First-principles data

Within rVV10, zinc tin nitride (No. 187) is found to have a theoretical E_gap of 0.00 eV.
Within r2SCAN, TaRuIrCo (Pmmm) (+1.6% uniaxial strain along [100]) is found to have a unit-cell parameter a of 3.829 Å, a unit-cell edge length b of 3.778 Å, a unit-cell edge length c of 3.833 Å, a crystallographic density D_x of 15.97 g/cc, a mean nearest-neighbour distance of 2.690 Å and a shortest Ru–neighbor distance in the first coordination shell of 2.690 Å.